{"formula": "amorphous SiO2 slab bearing 4.1 OH per square nanometer of surface", "case": "band of the Si-O stretch of OH bonded to Si (the higher in wavenumber of 2 such; one mode per cell) at the reacting site after the step O-H* + O-Hf(OH)3* → (O)2Hf(OH)2* + H2O (earlier: HfCl4 binds at O-H and loses Cl as HCl, then H2O replaces the grafted group's Cl with OH, releasing HCl (three times)), simulation cell of 1.5 nm²", "xc": "rev-vdW-DF2", "remark": "not checked against measurements; one small patch, and a learned potential made the glass; the product may have lower forms", "infrared intensity (per cell, field normal to the surface) [km/mol]": 200}